{"compound": "second intermediate in the aqueous cleavage of the Si-Sb bond of SiF3-SbH2 (a cluster model of antimony-doped silicon) by HF2⁻", "system": "3 further explicit waters, etchant at 1 mol/L, associative path; at this point: adduct", "method": "B3LYP-D4/C-PCM", "Si-Sb bond distance (bond to the leaving group) [Å]": 2.727}